formula & symmetry & case & functional & remark & result \\
\hline
tetragonal ZnGa₂GeN₄ & No. 121 & Zn monovacancy & DD-RSH-CAM & - & (-1/-2) defect level above the top of the valence band 2.02 eV; (-1/-2) defect level below the bottom of the conduction band 1.41 eV \\
15R-carborundum & - & C monovacancy, at (0, 0, 0.32), Wyckoff 3a & DD-RSH-CAM & - & (+2/+1) defect level above the top of the valence band 1.80 eV; (+2/+1) defect level below the bottom of the conduction band 1.27 eV; (+1/0) defect level above the top of the valence band 1.92 eV; (+1/0) defect level below the bottom of the conduction band 1.15 eV; (0/-1) defect level above the top of the valence band 2.98 eV; (0/-1) defect level below the bottom of the conduction band 0.09 eV \\
monoclinic LiTa₃O₈ & No. 15 & native O interstitial & HSE06 & - & (+1/0) defect level above the top of the valence band 1.88 eV; (+1/0) defect level below the bottom of the conduction band 3.10 eV; (0/-2) defect level above the top of the valence band 2.53 eV; (0/-2) defect level below the bottom of the conduction band 2.45 eV \\
calcium ferrite-type strontium indium oxide & - & O monovacancy, Wyckoff position 4c at (0.48, 0.25, 0.28) & r2SCAN with HSE06 band edges & further charges may be stable & (+2/+1) defect level above the top of the valence band 2.54 eV; (+2/+1) defect level below the bottom of the conduction band 0.92 eV; (+1/0) defect level above the top of the valence band 2.75 eV; (+1/0) defect level below the bottom of the conduction band 0.71 eV \\
triclinic TaTe₄I & No. 2 & Se substitutional on I & HSE06 & - & (+1/0) defect level above the top of the valence band 0.29 eV; (+1/0) defect level below the bottom of the conduction band 0.39 eV; (0/-1) defect level above the top of the valence band 0.30 eV; (0/-1) defect level below the bottom of the conduction band 0.37 eV \\
Y2WO6 & P212121 & C on O's site, site 4a at 0.18 0.64 0.82 & r2SCAN with HSE06 band edges & further charges may be stable & (0/-2) defect level above the top of the valence band 3.37 eV; (0/-2) defect level below the bottom of the conduction band 1.61 eV \\
Pb6B10O21 & P-1 & Bi on Pb's site, site 2i at 0.24 0.26 0.06 & HSE06 & further charges may be stable & (+1/-1) defect level above the top of the valence band 3.42 eV; (+1/-1) defect level below the bottom of the conduction band 0.94 eV \\
wurtzite gallium mononitride & No. 186 & O–Li defect pair (O_{N}–Li_{Ga}) & HSE06 & - & (+1/0) defect level above the top of the valence band 0.16 eV; (+1/0) defect level below the bottom of the conduction band 3.04 eV; (0/-1) defect level above the top of the valence band 0.72 eV; (0/-1) defect level below the bottom of the conduction band 2.48 eV \\
orthorhombic scandium oxide chloride (ScOCl) & No. 59 & O on the Cl site & r2SCAN+rVV10 with HSE06 band edges & - & (+1/0) defect level above the top of the valence band 1.10 eV; (+1/0) defect level below the bottom of the conduction band 4.90 eV; (0/-1) defect level above the top of the valence band 1.62 eV; (0/-1) defect level below the bottom of the conduction band 4.38 eV \\
zinc blende cadmium monosulfide & - & Y substitutional on Cd & r2SCAN with HSE06 band edges & further charges may be stable & (+1/0) defect level above the top of the valence band 2.08 eV; (+1/0) defect level below the bottom of the conduction band 0.03 eV \\
SrGa2As2O7 & R32 & Si on Ga's site & DD-RSH-CAM & The perfect crystal gains by a distortion that a defect or a carrier set off in another calculation, so it is probably unstable at 0 K, and these numbers are for the undistorted form & (+1/0) defect level above the top of the valence band 5.39 eV; (+1/0) defect level below the bottom of the conduction band 1.70 eV \\
trigonal BiSiTe₃ & No. 162 & I substitutional on Te & r2SCAN+rVV10 with HSE06 band edges & - & (+1/-1) defect level above the top of the valence band 0.96 eV; (+1/-1) defect level below the bottom of the conduction band 0.21 eV \\